Calculated properties

According to PBEsol, GeSiO4 in P-421m has an a of 4.305 Å, a c of 5.581 Å, a volumetric mass density of 5.289 g/cc, an avg. NN distance rNN of 1.795 Å and a min. internuclear distance of 1.779 Å.
At the TPSS level, In5GaAl4P10 in Pm shows a harmonic mean of the directional hole effective masses of 0.267 m₀.
According to PBEsol, Ti₂N₂O in Cmc2₁, no. 36 has a lowest q = 0 optical phonon frequency ν_opt (minus sign if imaginary) of 106.6 cm⁻¹, an average electronic part of the relative permittivity of 6.024 and a long-wavelength index of refraction (isotropic average) of 2.454.
According to HSE06@PBE, a two-dimensional structure of SnGeSeTe in Pm, no. 6 (layer count 1) has a theoretical band-gap energy of 0.72 eV.
According to PBE, a (100) slab of Ge₅Si in Imm2, no. 44 (6.1 Å thick hydrogen-passivated film) has a VBM depth below vacuum of 4.68 eV.
At the rev-vdW-DF2 level, a Br atom occupying a Te lattice site (Br_Te) (next to 3 Ta) in TaMoSe₂Te₂ in P3m1, no. 156 (sublattice concentration 1/8) shows a density of electronic states g(E) within roughly 0.4 eV on either side of the Fermi level of 0.295 states/eV per atom.
At the HSE06@PBE level, a neutral Te vacancy (site 1 of 4) in BiSb3Se2Te4 in P1 (30-atom cell) (remark: doubtful: the step to a band edge, which was taken from another method's bands, may not hold here) shows a theoretical widest DOS gap near the Fermi level EF of 0.308 eV and a theoretical highest occupied to lowest unoccupied eigenvalue gap of 0.308 eV.
According to PBEsol, Bi substituting for Te in a sheet of MoSTe (1 in 12) (remark: doubtful) has a total spin moment per cell of 0.493 μB and a maximum local spin moment of 0.066 μB.
At the revPBE level, Ga substituting for Si (next to 1 Ge and 3 Si) in Si2CGe in P3m1 (25% Ga) shows a density of electronic states g(E) within roughly 0.4 eV on either side of the Fermi level of 0.182 states/eV per atom.
According to PBE, the (110) surface of KI in Pm-3m (12.3 Å film) has a surface formation energy of 0.12 J/m^2. Measurements on KI (Fm-3m) find a surface energy of 0.139 J/m² ((001) face, extrapolated to 0 K, cleavage or contact angle).
According to HSE06, an Al atom occupying a Si lattice site (Al_Si) (site 1 of 2) in SnGeSi₂O₈ in Pm, no. 6 (dopant: Al, 25%) (remark: doubtful) has a total spin moment per cell of 0.500 μB and a maximum local spin moment of 0.146 μB.
According to PBE, Sc₉Al₂InN₁₂ in C2/m, no. 12 (remark: doubtful) has an electron effective mass m* of 0.34 m₀.
According to revPBE, the (001) surface of W2MoSi6 in C222 (6.6 Å film) has a work function Φ of 4.20 eV.
At the PBE+D3(BJ) level, a two-dimensional structure of beta-InSe (layer count 1) shows a VBM depth below vacuum of 5.99 eV.
According to LDA, a Si atom occupying a Ga lattice site (Si_Ga) (site 1 of 4) in Ga₄Se₃S in P3m1, no. 156 (sublattice concentration 1/16) has a theoretical widest DOS gap near the Fermi level EF of 0.553 eV and a theoretical highest occupied to lowest unoccupied eigenvalue gap of 0.000 eV.
At the optB88-vdW level, Si substituting for In in HgIn2S4 in I41/amd (1 in 8) shows a theoretical widest DOS gap near the Fermi level EF of 0.223 eV and a theoretical highest occupied to lowest unoccupied eigenvalue gap of 0.000 eV. In experiments on undoped HgIn2S4 (spinel, Fd-3m), the band gap is 2.0 eV (300 K, direct, optical).
At the r²SCAN level, a (100) slab of TaW₂Si₆ in C2/m, no. 12 (11.9 Å slab) shows an avg. NN distance rNN of 2.562 Å, a geometric slab thickness excluding atomic radii of 10.31 Å and a min. internuclear distance of 2.505 Å.
According to PBE, YScTa₂O₈ in P2, no. 3 (remark: doubtful) has an electron effective mass m* of 1.81 m₀.
According to PBE+D3(BJ), a neutral Se vacancy (site 4 of 4) in InGa3Se4 in P3m1 (32-atom cell, from the pure elements) has a formation energy E_f of 3.04 eV.
According to PBE, the (010) surface of PbSi2Ge3 in Imm2 (12.2 Å film) has a density of electronic states g(E) within roughly 0.2 eV on either side of the Fermi level of 0.200 states/eV per atom.
At the rigid-ion Morse (force field) level, a (001) slab of stishovite (SiO₂) in P4₂/mnm, no. 136 (5.4 Å slab) shows a surface formation energy of 0.93 J/m^2. Experiment gives SiO2 (amorphous) a mean surface energy of 0.27 J/m² (surface enthalpy).
According to PBE, a Zr atom occupying a Sc lattice site (Zr_Sc) (site 1 of 3) in ScInN₂ in C2, no. 5 (sublattice concentration 1/9) has a theoretical widest DOS gap near the Fermi level EF of 1.641 eV and a theoretical highest occupied to lowest unoccupied eigenvalue gap of 0.000 eV.
According to PBEsol, Bi substituting for Se in MnSe in R-3m (1 in 14) has an a of 3.758 Å, a c of 9.211 Å, a mean distance between the dopant and its 6 nearest neighbours of 2.840 Å and a relative change in volume per atom of 1.083 %.
At the r²SCAN level, HfTiSi₄ in F222, no. 22 shows a density of electronic states g(E) within roughly 0.2 eV on either side of the Fermi level of 0.317 states/eV per atom.